Compound  Symmetry  System  Functional  Remark  Density of states within about 0.2 eV of the Fermi level [states/eV per atom]
InAlCO  P3m1, trigonal  +2.4% equibiaxial strain in (0001)  WC  doubtful: the average over energy may be far from the value at the Fermi level itself, and can even change the other way  0.137